DFT results

r²SCAN run on tetragonal Zr5Pt3 (P-4m2) finished: mean atomic volume = 19 Å³/atom
MACE-MPA-0 (machine-learned potential) run on chalcopyrite copper gallium ditelluride, +0.75% [001] uniaxial strain finished: mean atomic volume = 28 Å³/atom
r²SCAN run on tetragonal NbZn2Al3 (P4/mmm) finished: mean atomic volume = 16 Å³/atom
HISS run on rhombohedral Sn3Si4C3 (R3m) finished: mean atomic volume = 17 Å³/atom
MS1 run on tetragonal Al2HfZn3 (P4/mmm) finished: mean atomic volume = 16 Å³/atom
r²SCAN run on Ag3Cl2At (Imm2) finished: mean atomic volume = 30 Å³/atom
SevenNet-0 (machine-learned potential) run on tetragonal Y4MgZn (P4/mmm) finished: mean atomic volume = 28 Å³/atom
r²SCAN+D3(BJ) run on monoclinic SrBi2O4 (C2/m) finished: mean atomic volume = 18 Å³/atom